First-principles data

the reaction C2H5* → CH3CH* + H* on Ni/Si-terminated NiSi(111) by RPBE//rev-vdW-DF2 (remark: not checked against measurements) -> reaction energy (each species adsorbed separately) 0.28 eV
low-density a-InGaZnO4 (ρ = 5.24 g/cm³), no defects by r²SCAN (remark: such values missed their lab check; a learned potential made the glass) -> mean size of the quadrupole coupling C_Q of ⁶⁷Zn (highest of 8 quenched samples) 29.5 MHz, scatter (1σ) of the mean size of the quadrupole coupling C_Q of ⁶⁷Zn (over 8 quenched samples) 2.2 MHz, mean size of the quadrupole coupling C_Q of ⁷¹Ga (mean over 8 quenched samples) 15.9 MHz, mean size of the quadrupole coupling C_Q of ⁷¹Ga (lowest of 8 quenched samples) 13.9 MHz, mean size of the quadrupole coupling C_Q of ⁷¹Ga (highest of 8 quenched samples) 17.5 MHz, scatter (1σ) of the mean size of the quadrupole coupling C_Q of ⁷¹Ga (over 8 quenched samples) 1.1 MHz